Simulation summary

At the r²SCAN+rVV10 level, the band of the symmetric N-H stretch of NH2 bonded to Si (4 modes per cell) at the reacting site before the step N-H* + MoO2Cl2 → N-MoO2Cl* + HCl on Si(100)-2×1 saturated with one NH2 and one H per dimer (NH2 groups aligned on one side of the row) (1.2 nm² per periodic cell) (remark: not checked against measurements; this method's intensities are noisy on Si and Ge, and weak ones by twofold or more) shows an infrared intensity (per cell, field normal to the surface) of 11 km/mol. At the LDA level, the defect-pyrochlore polymorph of PbTiO3 (unstressed) (remark: not checked against measurements; functionals give different forms of the perovskite cell; the defect-pyrochlore cell's phonons weren't tested) shows an energy relative to the perovskite phase of 521.0 meV per formula unit.